First-principles data

monoclinic Ni<sub>3</sub>AlAg<sub>2</sub>Cu<sub>9</sub> (Cm)
functional: HSE06
theoretical band gap: 0.00 eV

TiFe2Zn (P4/mmm), on the lattice of TiFe2Cd
functional: HSE06
remark: doubtful
theoretical band gap: 0.00 eV

trigonal SnGe<sub>4</sub>Si<sub>7</sub> (P3m1)
functional: GFN1-xTB (tight binding)
remark: doubtful: the gap is so narrow that the bands may be crossed or inverted
theoretical band gap: 0.10 eV

tetragonal Ir<sub>3</sub>Al (I4/mcm), external pressure of 5 GPa
functional: LDA
theoretical band gap: 0.00 eV